Calculated properties

With LDA, we obtain for MgSiO3 (Pbcn) (remark: doubtful) a hole effective mass m_h* harmonically averaged over directions of 2.551 m_e.

Calculations on GeSi2 (I-4m2) (+2% uniaxial strain along [001]) with GLLB-SC yield a hole effective mass m_h* harmonically averaged over directions of 0.178 m_e.